{"formula": "B2NSb", "case": "2D slab", "xc": "HSE06 hybrid DFT", "ionisation energy [eV]": 5.01}
{"formula": "SnO", "case": "2D slab", "xc": "WC", "ionisation energy [eV]": 5.52}
{"formula": "ordered W0.5Mo0.5O3", "case": "2D slab, -1% biaxial strain in its plane", "xc": "r2SCAN meta-GGA", "remark": "doubtful", "ionisation energy [eV]": 9.11}
{"formula": "AsSbSeTe2", "case": "sheet", "xc": "r2SCAN meta-GGA", "remark": "doubtful", "ionisation energy [eV]": 5.64}
{"formula": "MoWS3Se", "case": "2D slab, -1% uniaxial strain in its plane, at right angles to a shortest lattice vector", "xc": "WC", "remark": "doubtful", "ionisation energy [eV]": 5.90}
{"formula": "InSbSnTe4", "case": "2D slab", "xc": "MS2", "remark": "doubtful", "ionisation energy [eV]": 4.72}
{"formula": "ScGeBiTe4", "case": "2D slab, +1.5% biaxial strain in its plane", "xc": "GGA-PBEsol", "remark": "doubtful", "ionisation energy [eV]": 5.76}
{"formula": "SnS2", "case": "sheet", "xc": "PBEsol+D3(BJ)", "ionisation energy [eV]": 6.70}
{"formula": "ordered SnSe0.5Te0.5", "case": "2D slab, +2.4% biaxial strain in its plane", "xc": "MS2", "ionisation energy [eV]": 4.46}
{"formula": "Sn3ZrSe8", "case": "2D slab", "xc": "r2SCAN meta-GGA", "ionisation energy [eV]": 6.06}
{"formula": "MgSnSSe", "case": "2D slab", "xc": "r2SCAN meta-GGA", "remark": "doubtful", "ionisation energy [eV]": 5.96}
{"formula": "SnInBiTe4", "case": "sheet, +1% uniaxial strain along a shortest lattice vector", "xc": "AM05", "remark": "doubtful", "ionisation energy [eV]": 5.10}